Calculated properties

Ge₃LaRh [I4mm], Ga_Ge (4-fold site), 1 in 15 | r²SCAN | cell length a: 4.427 Å | cell length c: 10.11 Å | average bond length at the dopant site (4 nearest neighbors): 2.605 Å | per-atom volume change ΔV/V0: -0.141 %